Formula & Space group & System & Theory & Result \\
\hline
hexagonal BaVSe3 & P63/mmc & +1% biaxial strain parallel to (0001) & GGA-PBE & density of states N(E) averaged over approximately EF ± 0.2 eV 0.800 states/eV per atom; degree of spin polarisation around EF 73.64 %; E_strained − E_unstrained 1.205 meV atom⁻¹; mean biaxial stress (tension positive) 0.772 GPa \\
TaVCN & R3m & - & LDA & density of states N(E) averaged over approximately EF ± 0.2 eV 0.422 states/eV per atom; Fermi velocity averaged over the Fermi surface 4.681 10⁵ m/s \\